First-principles data

Q: What does HSE06 hybrid DFT give for Na2PbF6 (P42/mnm)?
A: The theoretical minimum vertical gap between the valence and conduction bands is 5.68 eV, the theoretical fundamental gap including spin–orbit effects is 5.68 eV and the theoretical direct band gap with SOC is 5.70 eV.

Q: What does r2SCAN+rVV10 give for Ba2ZrOSe3 (Immm)?
A: The ⟨q_Bader⟩(Ba) is 1.46 e, the ⟨q_Bader⟩(Zr) is 2.32 e, the ⟨q_Bader⟩(O) is -1.32 e and the ⟨q_Bader⟩(Se) is -1.30 e.

Task: estimate the r2SCAN meta-GGA result for YMg6Zr (P4/mmm).
Answer: principal component of the electric field gradient at the yttrium site 1.12 ×10²¹ V/m², Y-site field-gradient asymmetry parameter 0.00, principal component of the electric field gradient at the zirconium site -3.57 ×10²¹ V/m², Zr-site field-gradient asymmetry parameter 0.00, modulus of the zirconium nuclear quadrupole coupling e²Qq/h 15.2 MHz and frequency of the uppermost Zr NQR line 4.56 MHz

Q: What does r2SCAN meta-GGA give for La5NiAg2 (Pbam)?
A: The minimum La–Ni interatomic distance is 2.72 Å and the minimum La–Ag interatomic distance is 3.11 Å.

Q: What does r2SCAN meta-GGA give for ScAgAuIn (F-43m)?
A: The mean Sc Bader volume is 11.3 Å^3, the mean Ag Bader volume is 20.7 Å^3, the mean Au Bader volume is 25.2 Å^3 and the mean In Bader volume is 19.0 Å^3.

Q: What does r2SCAN+U shifted to the HSE06 gap give for MnF3 (Pbam)?
A: The long-wavelength limit of the optical refractive index n∞ is 1.72, the electronic contribution to the dielectric constant is 2.96, the index of refraction at 589 nm is 1.83, the birefringence in the long-wavelength limit is 0.093, the Δn at 589 nm is 0.124 and the direct absorption edge (α = 1 μm⁻¹) is 3.32 eV.

Q: What does r2SCAN meta-GGA give for Cs3BaCa2H9 (P-3m1)?
A: The modulus of the calcium nuclear quadrupole coupling e²Qq/h is 0.170 MHz and the frequency of the uppermost Ca NQR line is 0.036 MHz.

Q: What does r2SCAN meta-GGA give for Ga14AlSn (P4/mmm)?
A: The absorption cross section per particle volume (C_abs/V) for a small sphere immersed in water, 400 to 700 nm is 1.9 μm²/μm³ and the absorption cross section per particle volume (C_abs/V) for a small sphere immersed in water, 700 to 1350 nm is 0.67 μm²/μm³.

Task: estimate the r2SCAN meta-GGA result for Ir2HfAl (P4/mmm).
Answer: mean Ir Bader volume 22.4 Å^3, mean Hf Bader volume 12.0 Å^3 and mean Al Bader volume 4.5 Å^3

Q: What does r2SCAN meta-GGA give for Mg8Ir2In (Cm)?
A: The absorptive part of the interband relative permittivity at 3 eV is 11 and the absorptive part of the interband relative permittivity at 5 eV is 4.8.

Task: estimate the r2SCAN meta-GGA result for MoPd3Pt12 (P4/mmm).
Answer: cell volume per atom 15.2 Å³/atom

Q: What does r2SCAN meta-GGA give for TiMnCoGa (F-43m)?
A: The magnetization M is 1.11 Bohr magnetons per atom.

Q: What does r2SCAN meta-GGA give for Ni5Pt2Cu2 (C2/m)?
A: The principal component of the electric field gradient at the copper site is -0.97 ×10²¹ V/m², the Cu-site field-gradient asymmetry parameter is 0.99, the modulus of the copper nuclear quadrupole coupling e²Qq/h is 5.14 MHz and the frequency of the uppermost Cu NQR line is 2.96 MHz.

Q: What does r2SCAN+U give for SrGaWO5 (C2/c)?
A: The number of electrons in occupied 4s states per Ga atom is 0.5, the band center ε_4s − E_VBM of occupied Ga states is -7.91 eV, the number of electrons in occupied 4p states per Ga atom is 0.8, the band center ε_4p − E_VBM of occupied Ga states is -5.68 eV, the number of electrons in occupied 5d states per W atom is 3.2 and the band center ε_5d − E_VBM of occupied W states is -5.31 eV.

Task: estimate the r2SCAN+rVV10 result for Rb3PrSm2Te6 (C2/m) (remark: 4f levels left out).
Answer: theoretical minimum vertical gap between the valence and conduction bands 2.08 eV

Task: estimate the r2SCAN meta-GGA result for Ca5Cu2N4 (P4/ncc).
Answer: Pugh's ratio B/G 2.06, longitudinal sound velocity 6.03 km s⁻¹, transverse wave speed cT 3.28 km s⁻¹, average acoustic velocity 3.66 km s⁻¹, θD 417 K and lower limit of lattice thermal conductivity 1.0 W/m-K

Q: What does r2SCAN+U give for Sr2UVO6 (P21/c)?
A: The effective electron mass in the b direction is 3.8 m_0 and the electron effective mass along the a axis is 3.9 m_0.

Q: What does r2SCAN meta-GGA give for Na3WO3F3 (R3)?
A: The me* in the ab plane is 2.4 m_0 and the electron m* (∥ c) is 6.9 m_0.

Q: What does r2SCAN meta-GGA give for KTc(PO4)2 (R-3)?
A: The cell volume per atom is 13.9 Å³/atom.

Task: estimate the r2SCAN meta-GGA result for LaPtAgSn2 (P4/nmm).
Answer: unscreened intraband plasma energy 4.71 eV, minimum unscreened plasma energy over polarizations 3.73 eV, lowest plasmon energy ħω_pl 12.43 eV, solar absorptance of an opaque sample 45 %, fraction of daylight transmitted by a 10-nm-thick film 29 % and hyperbolic bandwidth 0.00 eV

Task: estimate the r2SCAN meta-GGA result for CuMnGeS4 (Imma).
Answer: relative change in magnetic moment per unit volumetric strain, (dM/M)/(dV/V) 0.94 and bulk modulus −V(∂P/∂V) 82.6 GPa

Task: estimate the r2SCAN meta-GGA result for La2NiPtN (P21/m).
Answer: stiffness matrix element C44 25.6 GPa, stiffness matrix element C55 22.4 GPa, stiffness matrix element C66 32.8 GPa, stiffness matrix element C15 10.0 GPa, stiffness matrix element C25 2.5 GPa and stiffness matrix element C35 -4.1 GPa

Task: estimate the r2SCAN+U+rVV10 result for ZnIn2CrCl6 (Cm).
Answer: effective electron mass in the b direction 1.1 m_0

Task: estimate the r2SCAN meta-GGA result for A15 Cr3Si.
Answer: principal component of the electric field gradient at the chromium site 1.49 ×10²¹ V/m², Cr-site field-gradient asymmetry parameter 0.11, modulus of the chromium nuclear quadrupole coupling e²Qq/h 5.42 MHz, frequency of the uppermost Cr NQR line 2.72 MHz, principal component of the electric field gradient at the silicon site 0.14 ×10²¹ V/m² and Si-site field-gradient asymmetry parameter 0.00